First-principles data

At the N12 level, the (010) facet of Sc$_2$S$_3$ (C2/c) (16.3 Å film) shows an ionization potential of 5.54 eV.
According to HSE06, the (11$\bar{2}$0) facet of Al$_3$GaAsSb$_3$ (P3m1) (4.3 Å film) has an ionization potential of 5.77 eV.
According to HSE06, the (11$\bar{2}$0) facet of TlYSSe (P6$_3$mc) (6.0 Å film) has an ionization potential of 4.70 eV.
According to HISS, the (010) facet of Ag$_2$BaTe$_2$ (Pnma) (9.2 Å film) has an ionization potential of 4.90 eV.
At the r2SCAN+D3(BJ)-ATM level, the (010) surface of SrVO3 (P21/m) (4.0 Å film) shows an ionization potential of 3.19 eV.
According to r2SCAN, the (110) facet of RuTaO$_4$ (I4$_1$md) (9.6 Å film) has an ionization potential of 6.33 eV.
At the PBEsol level, the (100) facet of SnRhTe (P2$_1$/c) (11.8 Å film) shows an ionization potential of 4.83 eV.
At the WC level, the (010) facet of NbScO$_4$ (C2/c) (5.2 Å film) (remark: doubtful: the cells may differ in a second way, such as a distortion that only some of them made, so their differences needn't come from the stated change) shows an ionization potential of 6.39 eV.
At the r2SCAN+D3(BJ) level, a freestanding sheet of AsSeCl (P2$_1$/m) (2 layers) shows an ionization potential of 6.17 eV.
According to r2SCAN, the (11-20) surface of Cd3HgS2Se2 (R3m) (8.4 Å film) has an ionization potential of 6.00 eV.
At the HISS level, the (110) facet of B$_4$CO$_4$ (I$\bar{4}$) (4.0 Å film) shows an ionization potential of 9.19 eV.
According to HISS, the (010) facet of Zn$_2$SeTe (Cm) (10.4 Å film) has an ionization potential of 6.25 eV.
According to r2SCAN+D3(BJ), the (100) surface of Cd4HgO5 (C2/m) (4.8 Å film) has an ionization potential of 4.67 eV.
According to HSE12s, the (010) facet of RuBa$_2$O$_2$Se$_2$ (C2/m) (4.0 Å film) has an ionization potential of 4.46 eV.
When AlN (P63mc) is measured, the ionisation energy is 9.5 eV (air-exposed epitaxial film, unchanged after sputter and anneal, synchrotron ARUPS). At the PBEsol level, the (110) facet of AlN (P4$_2$/mnm) (5.6 Å film) shows an ionization potential of 6.07 eV.
At the HSE03 level, the (11$\bar{2}$0) facet of AcNaPo$_2$ (R$\bar{3}$m) (9.6 Å film) shows an ionization potential of 4.68 eV.
According to r2SCAN+D4, the (010) surface of Ba2SiO2S2 (P21/m) (12.1 Å film) has an ionization potential of 5.62 eV.
According to HISS+SOC, the (010) facet of Bi$_2$Ba$_4$S (C2/m) (9.6 Å film) has an ionization potential of 2.24 eV.
At the r2SCAN level, the (010) surface of Y4N2S2Se (C2/m) (5.7 Å film) shows an ionization potential of 4.23 eV.
At the LDA level, a freestanding sheet of Ga$_2$Se$_5$ (C2/m) (2 layers) shows an ionization potential of 5.37 eV.
At the TASK level, the (010) surface of Ba2SeTe (Pmmn) (10.2 Å film) shows an ionization potential of 4.19 eV.
At the PBEsol level, Br substituting for I in a sheet of MnCa$_2$I$_6$ (1 in 24) shows an ionization potential of 5.88 eV.
According to HISS, the (001) facet of ScYN$_2$ (I4$_1$/amd) (7.0 Å film) has an ionization potential of 4.05 eV.
At the r2SCAN level, vanadium substituting for Hf (next to 2 S and 4 Se) in a sheet of Zr$_3$Hf$_2$S$_7$Se$_3$ (1 in 4) shows an ionization potential of 6.33 eV.